Computed values

r2SCAN+rVV10 predicts that CdSi4P4Cl2 (No. 149) has a volumetric mass density of 2.84 g/cc, an E_hull (compound itself excluded from the hull) of 16 meV atom⁻¹ and an E_coh per atom of 3.90 eV atom⁻¹.
r2SCAN+rVV10 gives InCu2NaI6 (No. 12) a volumetric mass density of 5.17 g/cc, an E_hull (compound itself excluded from the hull) of 29 meV atom⁻¹ and an E_coh per atom of 2.65 eV atom⁻¹.
r2SCAN+D4 predicts that SbBr4Cl (No. 2) has a volumetric mass density of 3.77 g/cc.
r2SCAN+rVV10 gives KBF4 (No. 164) a volumetric mass density of 2.22 g/cc, an E_hull (compound itself excluded from the hull) of 71 meV atom⁻¹ and an E_coh per atom of 5.01 eV atom⁻¹. Experiment gives KBF4 (avogadrite, Pnma) a density of 2.5 g/cm³.
PBE predicts that Ba3I5Cl (No. 10) has a volumetric mass density of 2.98 g/cc, an E_hull (compound itself excluded from the hull) of 26 meV atom⁻¹ and an E_coh per atom of 3.46 eV atom⁻¹.
r2SCAN+rVV10 gives Mg6PtO8 (Fm-3m) a volumetric mass density of 5.20 g/cc, an E_hull (compound itself excluded from the hull) of -9 meV atom⁻¹ and an E_coh per atom of 5.23 eV atom⁻¹.
r²SCAN predicts that LiRbSi2O5 (No. 9) has a volumetric mass density of 2.47 g/cc, an E_hull (compound itself excluded from the hull) of 41 meV atom⁻¹ and an E_coh per atom of 5.64 eV atom⁻¹.
r2SCAN+U gives Cr2O3F (No. 26) a volumetric mass density of 4.41 g/cc, an E_hull (compound itself excluded from the hull) of 52 meV atom⁻¹ and a N(EF) of 0.06 per eV per atom.
r²SCAN predicts that WTaTi2C4 (No. 194) has a volumetric mass density of 10.18 g/cc, an E_coh per atom of 7.70 eV atom⁻¹ and a N(EF) of 0.25 per eV per atom.
r2SCAN+U predicts that MoSi2O9P (No. 37) has a volumetric mass density of 3.23 g/cc and an E_hull (compound itself excluded from the hull) of 44 meV atom⁻¹.
PBE gives CaO2H2 (No. 14) a volumetric mass density of 2.48 g/cc, an E_hull (compound itself excluded from the hull) of 33 meV atom⁻¹ and an E_coh per atom of 4.39 eV atom⁻¹. In experiments on CaO2H2 (P-3m1), the cohesive energy is 2097.9 kJ/mol, or 4.3487 eV per atom (298 K, standard enthalpy of atomisation). In experiments on CaO2H2 (phase not stated), the density is 2.24 g/cm³ (hexagonal).
r²SCAN gives InCo4KAs4 (No. 123) a volumetric mass density of 6.10 g/cc, an E_hull (compound itself excluded from the hull) of 105 meV atom⁻¹, an E_coh per atom of 3.57 eV atom⁻¹ and a N(EF) of 0.36 per eV per atom.
r²SCAN gives InMnCo2 (No. 225) a volumetric mass density of 8.67 g/cc, an E_coh per atom of 3.74 eV atom⁻¹ and a N(EF) of 0.41 per eV per atom.
r2SCAN+U predicts that Ta2Co2K4O11 (No. 166) has a volumetric mass density of 4.95 g/cc.
r2SCAN+rVV10 gives CoFeSi (No. 164) a volumetric mass density of 7.45 g/cc, an E_hull (compound itself excluded from the hull) of 36 meV atom⁻¹, an E_coh per atom of 5.28 eV atom⁻¹ and a N(EF) of 0.21 per eV per atom.
r²SCAN predicts that AlLiH4 (No. 152) has a volumetric mass density of 0.81 g/cc and an E_coh per atom of 2.61 eV atom⁻¹. In the lab, AlLiH4 (P21/c) shows a density of 0.917 g/cm³ (relative density) and a cohesive energy of 1472.7 kJ/mol (standard enthalpy of atomisation at 298 K).
r²SCAN predicts that Cr2NaO4 (No. 147) has a volumetric mass density of 4.62 g/cc, an E_hull (compound itself excluded from the hull) of 27 meV atom⁻¹, an E_coh per atom of 5.03 eV atom⁻¹ and a N(EF) of 0.18 per eV per atom.
r²SCAN predicts that K2MoO3F (I4mm) has a volumetric mass density of 3.87 g/cc, an E_hull (compound itself excluded from the hull) of 51 meV atom⁻¹, an E_coh per atom of 4.77 eV atom⁻¹ and a N(EF) of 0.11 per eV per atom.
r2SCAN+U predicts that Co2Fr5O7 (No. 69) has a volumetric mass density of 5.90 g/cc.
r2SCAN+rVV10 gives CsCu2IBr2 (P21/m) a volumetric mass density of 5.09 g/cc, an E_hull (compound itself excluded from the hull) of -7 meV atom⁻¹ and an E_coh per atom of 3.13 eV atom⁻¹.
r²SCAN predicts that LaRh2Sn2 (P4/nmm) has a volumetric mass density of 8.86 g/cc, an E_coh per atom of 5.08 eV atom⁻¹ and a N(EF) of 0.63 per eV per atom.
r²SCAN predicts that Ga6IrRe (No. 31) has a volumetric mass density of 9.13 g/cc, an E_hull (compound itself excluded from the hull) of -38 meV atom⁻¹ and an E_coh per atom of 4.28 eV atom⁻¹.
PBE predicts that double perovskite Ba2ScTaO6 (Fm-3m) has a volumetric mass density of 6.96 g/cc and an E_coh per atom of 6.67 eV atom⁻¹.
r2SCAN+rVV10 gives orthorhombic InLiS2 a volumetric mass density of 3.43 g/cc, an E_hull (compound itself excluded from the hull) of -47 meV atom⁻¹ and an E_coh per atom of 3.73 eV atom⁻¹. Experiment gives it a density of 3.52 g/cm³ (single crystal, as-grown, yellowish).